According to r²SCAN, ZrNi₂Si₂ (space group I4/mmm, tetragonal) has a ΔHf of -0.85 eV atom⁻¹.
At the SevenNet-0+D3(BJ) (machine-learned potential) level, scandium niobate (space group P2₁/c, monoclinic) shows a ΔHf of -3.05 eV atom⁻¹.
According to LDA, Cd2Mg2SSe3 (space group Amm2) (remark: doubtful: it includes the strain energy of another functional's geometry) has a ΔHf of -0.92 eV atom⁻¹.
At the PBEsol level, wolframite-type scandium tantalate (space group P2/c, monoclinic) shows a ΔHf of -3.29 eV atom⁻¹.
According to r²SCAN, lithium orthotantalate (space group I4̄2m, tetragonal) has a ΔHf of -2.64 eV atom⁻¹.
At the r²SCAN level, NbMoSi (space group Ima2, orthorhombic) shows a ΔHf of -0.47 eV atom⁻¹.
At the LDA level, La₂Ni₃P₄ (space group P4̄m2, tetragonal) shows a ΔHf of -1.12 eV atom⁻¹.
At the MACE-MPA-0 (machine-learned potential) level, RbPbBr3 (space group Pnma) shows a ΔHf of -1.45 eV atom⁻¹.
According to LDA, Cs₂TeCl₄Br₂ (space group I4/mmm, tetragonal) (remark: doubtful: it includes the strain energy of another functional's geometry) has a ΔHf of -1.46 eV atom⁻¹.
According to PBEsol, cerium oxytelluride (space group P3̄m1, trigonal) has a ΔHf of -2.77 eV atom⁻¹.
At the GAM level, W₃Ti (space group Pmm2, orthorhombic) shows a ΔHf of 0.15 eV atom⁻¹.
According to optB88-vdW, In3Ga2P2Sb3 (space group R3m) (remark: doubtful: it includes the strain energy of another functional's geometry) has a ΔHf of -0.09 eV atom⁻¹.